Simulation summary

1. Mg2GaBiO6 (R3), -4.5% biaxial strain in the (10-10) plane, other dimensions held: PBEsol (remark: without LO-TO splitting) ω_max(Γ) 699 cm-1